Computed values

formula & space group & method & result \\
\hline
triclinic Cl$_{8}$H$_{2}$HfRb & P$\bar{1}$ & HSE06 hybrid DFT & calculated minimum direct energy gap 1.96 eV; calculated SOC-corrected band gap 1.84 eV \\
triclinic C$_{10}$H$_{14}$F$_{6}$N$_{2}$O$_{4}$V$_{2}$ & P$\bar{1}$ & r2SCAN+rVV10 & T$_{Curie}$ 0.47 K; T$_{ord}$ (mean field) 2.7 K; Weiss temperature 2.7 K; energy span of the magnon dispersion 2.9 meV \\